{"compound": "ordered Sn0.5Ge0.3Si0.2", "space_group": "#160", "method": "mBEEF", "remark": "doubtful: it includes the strain energy of another functional's geometry", "formation energy [eV atom⁻¹]": 0.17}
{"compound": "ZnPb3SeTe3", "space_group": "#6", "system": "using the Hg3ZnSeTe3 cell parameters", "method": "r2SCAN", "wavenumber of the lowest-lying optical phonon at the Brillouin zone centre (negative if imaginary) [cm⁻¹]": 26.75}
{"compound": "Ag3Ga", "space_group": "#221", "method": "HSE06", "remark": "without LO-TO splitting", "top zone-centre optical mode [cm⁻¹]": 154}
{"compound": "magnesium zirconate", "space_group": "#155", "method": "r2SCAN", "remark": "doubtful: two programs disagree under PBEsol", "length of lattice vector c [Å]": 15.34}